InZnPtRh [F-43m]
functional: DFT-r2SCAN
reflectance (450 nm): 41 %
reflectance (550 nm): 48 %
reflectance (633 nm): 52 %
reflectance (650 nm): 52 %

Cr3Mn3Te8 [R-3m]
functional: r2SCAN+rVV10
electrons per atom (filled shells, Mn 3d): 5.4
band centre from the Fermi level (filled shells, Mn 3d): -3.89 eV
electrons per atom (filled shells, Cr 3d): 4.8
band centre from the Fermi level (filled shells, Cr 3d): -2.54 eV
electrons per atom (filled shells, Te 5s): 1.8
band centre from the Fermi level (filled shells, Te 5s): -11.49 eV

GdRb2Cl5 [Pnma]
functional: r2SCAN+rVV10
energy of formation: -2.56 eV/atom

Sm2TlLiS4 [Cmcm]
functional: DFT-HSE06
remark: 4f levels left out
calculated least direct gap: 2.44 eV
calculated band gap with spin-orbit coupling: 2.17 eV
calculated least direct gap with spin-orbit coupling: 2.43 eV

Mg5Ga4Bi [P4/mmm]
functional: DFT-r2SCAN
field gradient Vzz (Bi): -27.0 ×10²¹ V/m²
field gradient's asymmetry (Bi): 0.00
quadrupole coupling size (Bi): 275 MHz
highest NQR line (Bi): 45.8 MHz

CuAsTe [Pnma]
functional: DFT-r2SCAN
colour CIELAB (L*): 69
colour CIELAB (a*): 1
colour CIELAB (b*): 0.00
colour CIELAB (C*): 1

NiCrGe [P-62m]
functional: DFT-r2SCAN
log moment slope with log volume: 0.70
hydrostatic bulk modulus: 141 GPa

CrTlSeO6 [P312]
functional: DFT-r2SCAN
states at the Fermi level per eV per atom of its element (Tl 6s): 0.003
states at the Fermi level per eV per atom of its element (Tl 6p): 0.002
states at the Fermi level per eV per atom of its element (Cr 3d): 0.19
states at the Fermi level per eV per atom of its element (Se 4p): 0.003
states at the Fermi level per eV per atom of its element (O 2p): 0.017

Ba2Mn2F11 [P32]
functional: DFT-HSE06
calculated band gap: 2.84 eV

Al2Ga2Mg [I4/mmm]
functional: DFT-r2SCAN
shear modulus: 17.8 GPa
Young's modulus: 49.3 GPa
Poisson ratio: 0.38
density: 3.89 g/cm³
hydrostatic bulk modulus: 67.7 GPa
universal anisotropy index: 15

LaScB2O6 [R-3]
functional: DFT-r2SCAN
energy above hull: 16 meV/atom
cohesive energy: 7.03 eV/atom
density: 4.24 g/cm³

Tb3Au3Ga8 [Immm]
functional: DFT-r2SCAN
nearest neighbours (Ga–Ga): 2.47 Å
nearest neighbours (Au–Ga): 2.58 Å
nearest neighbours (Tb–Ga): 3.08 Å

Tl5KBr6 [C2/m]
functional: r2SCAN+rVV10
distance to the next valence band: 0.21 eV

Sn2InBiTe4 [I-4m2]
functional: r2SCAN+rVV10
electrons per atom (filled shells, Te 5p): 4.3
band centre from the Fermi level (filled shells, Te 5p): -3.16 eV

PdLa2Ge2 [C2/m]
functional: DFT-r2SCAN
mean Bader basin volume (La): 23.6 Å³
mean Bader basin volume (Pd): 23.8 Å³
mean Bader basin volume (Ge): 26.5 Å³

NbCuGe [Pnma]
functional: DFT-r2SCAN
interband ε2 (3 eV): 16
interband ε2 (5 eV): 11

La2Ru2Cu [Immm]
functional: DFT-r2SCAN
electrons per atom (filled shells, La 5d): 2.2
band centre from the Fermi level (filled shells, La 5d): -2.24 eV
electrons per atom (filled shells, La 4f): 0.2
band centre from the Fermi level (filled shells, La 4f): -1.53 eV
electrons per atom (filled shells, Ru 4d): 7.4
band centre from the Fermi level (filled shells, Ru 4d): -1.85 eV

AlZnCu2 [Pmm2]
functional: DFT-r2SCAN
absorption of a small sphere in water (400 to 700 nm): 12 μm²/μm³
absorption of a small sphere in water (700 to 1350 nm): 5.4 μm²/μm³

MoPd3Pt12 [P4/mmm]
functional: DFT-r2SCAN
net moment: 0.06 μB/atom

Mg5LaCa2 [I4/mmm]
functional: DFT-r2SCAN
quadrupole coupling size (La): 4.55 MHz
highest NQR line (La): 0.974 MHz

Pu2TlK3Se6 [C2/m]
functional: DFT-HSE06
calculated band gap: 0.57 eV

Sn3AlV12 [Pmmm]
functional: DFT-r2SCAN
plasma frequency: 1.24 eV
rms Fermi velocity: 1.15 ×10⁵ m/s
resistivity times mean free path: 39.9 ×10⁻¹⁶ Ω m²
lowest plasma frequency: 1.04 eV
highest plasma frequency: 1.44 eV
resistivity times mean free path along best axis: 31.5 ×10⁻¹⁶ Ω m²

Sr5Ga2 [Ibam]
functional: DFT-r2SCAN
reflectance (450 nm): 54 %
reflectance (550 nm): 59 %
reflectance (633 nm): 59 %
reflectance (650 nm): 60 %

IrCrTe [Amm2]
functional: r2SCAN+rVV10
nearest neighbours (Cr–Cr): 2.55 Å
nearest neighbours (Cr–Ir): 2.57 Å
nearest neighbours (Ir–Te): 2.62 Å

Pb2OClF [Cmme]
functional: DFT-r2SCAN
calculated band gap: 3.01 eV

CuBi2SbS5 [Cmc2_1]
functional: r2SCAN + spin-orbit coupling
valence spin splitting: 0.00 meV
valence spin splitting coefficient α: 0.20 eV Å
conduction spin splitting: 200 meV
conduction spin splitting coefficient α: 1.1 eV Å

Ta6CoAl2 [P-62m]
functional: DFT-r2SCAN
bulk modulus: 203 GPa

ordered Ti2In0.5Ga2.5 [P4/m]
functional: DFT-r2SCAN
resistivity times mean free path along worst axis: 20.5 ×10⁻¹⁶ Ω m²

Ga7NiLa2 [P4mm]
functional: DFT-r2SCAN
field gradient Vzz (Ni): -0.40 ×10²¹ V/m²
field gradient's asymmetry (Ni): 0.00
quadrupole coupling size (Ni): 1.58 MHz
highest NQR line (Ni): 0.791 MHz

Ag2NiAlF7 [Imma]
functional: r2SCAN+U shifted to the HSE06 gap
refractive index at long wavelengths: 1.56
electronic permittivity: 2.43
refractive index at 589 nm: 1.57
birefringence at long wavelengths: 0.003
birefringence at 589 nm: 0.003
Abbe number: 65

Ti4Zn3LaO12 [Im-3]
functional: r2SCAN+U
permittivity at 633 nm (ε1): 5.2
permittivity at 633 nm (ε2): 0.03

Mg2Ni2Sn [C2/c]
functional: DFT-r2SCAN
calculated band gap with spin-orbit coupling: 0.00 eV